GaBeBr3 in P21/c, V_Ga⁰, μ_Ga at the Ga-rich limit; r2SCAN; formation enthalpy: 0.78 eV
In15GdTe8Se16 in Cm; r²SCAN+rVV10; density ρ: 5.06 g/cc; energy relative to competing phases: 49 meV per atom; E_coh: 3.32 eV/atom
NbWO4 in Pbcn, (111) surface; r2SCAN; surface energy γ: 1.19 J m⁻²
Na2Li2Sr2CaSi2N6 in Cm, (010) surface; r2SCAN; surface energy γ: 0.91 J m⁻²
SiSe2 (silicon(IV) selenide) in I-42d; G0W0 from r²SCAN (with r²SCAN's spin-orbit coupling added); computed direct bandgap Eg,dir (G0W0 with SOC): 3.84 eV; computed Eg,dir − Eg (G0W0+SOC): 0.00 eV
Li7Nb9O18 in Cm; r2SCAN; density ρ: 5.43 g/cc; energy relative to competing phases: 165 meV per atom; E_coh: 6.01 eV/atom
AgZrH in P4/nmm; r2SCAN; formation energy: -0.30 eV/atom
ThCdK2S4 in P2/m; r2SCAN; density ρ: 4.30 g/cc; energy relative to competing phases: 50 meV per atom; E_coh: 4.21 eV/atom
Al8CoFe2(11-2) surface in C2/m; r2SCAN; work function: 4.46 eV
orthorhombic nickel monogermanide(001) surface, non-spin-polarized; r2SCAN; work function: 4.55 eV
Mn3(AsO4)2 (manganese orthoarsenate) in P4332, (110)-oriented surface; r2SCAN (remark: may be polar); surface energy γ: 0.61 J m⁻²
MoSi2-type AlAu2; PBEsol; modulus of rigidity: 31 GPa; elastic modulus (E): 88 GPa
AlCu2Sr2 in Immm; r2SCAN; computed band gap Eg: 0.00 eV
YKO2(0001) surface in R-3m; r2SCAN; surface energy γ: 0.78 J m⁻²
AlLu3O6 in Cmc21; HSE06; computed band gap Eg: 5.73 eV
BiLa7O12 in R-3; r²SCAN+rVV10; computed band gap Eg: 3.09 eV
CoPt2O in C2/m, (100) surface; r2SCAN; surface energy γ: 1.04 J m⁻²
CuAsTe in Pnma; r2SCAN; modulus of rigidity: 23 GPa; elastic modulus (E): 62 GPa
AgSO4 (silver(II) sulphate) in P21/m; r2SCAN; modulus of rigidity: 18 GPa; elastic modulus (E): 46 GPa
WMo2Ni3Pd3 in Pmmn; r2SCAN; magnetic moment: 0.00 Bohr magnetons per atom
Sn3Cu4Sb in P3m1; r²SCAN+rVV10; formation energy: 0.03 eV/atom
ordered PbZr0.75Ti0.25O3 in I4mm; derived from the study of a defect (r²SCAN, against HSE06's band edges), and from the study of self-trapping (r²SCAN, with the carrier's self-interaction removed); energy cost of replacing a hole with a proton: -1.22 eV
Zr10N12Te3 in P-3m1; r2SCAN; formation energy: -1.58 eV/atom
Rb6Mo2O9 in Fm-3m; HSE06; computed band gap Eg: 2.95 eV